Calculated properties

BLYP gives TiIrZnAl (#216) a ΔE_f of -0.67 eV/atom.
DFT-r2SCAN predicts that KLaS2 (#166) (+3% uniaxial strain along [1-100], other dimensions held) has a total (electronic + ionic) dielectric constant of 12.8.
MACE-MPA-0 (machine-learned potential) predicts that Cd2HgZnSe3S (#25) has a ΔE_f of -0.54 eV/atom.
PET-OMat-S (machine-learned potential) gives TaNb5N6 (#189) a B_0 of 328 GPa.